Within DFT (PBEsol), the tetragonal germanium(IV) oxide(100) surface (film thickness 4.4 Å) is found to have a calculated band gap of 2.55 eV. In the lab, bulk GeO2 (rutile, P42/mnm) shows a band gap of 4.68 eV.

Within MACE-MPA-0+D3(BJ) (machine-learned potential), GeHfN8Si4 in Pm is found to have a highest zone-centre vibration of the computed cell of 991.5 cm⁻¹.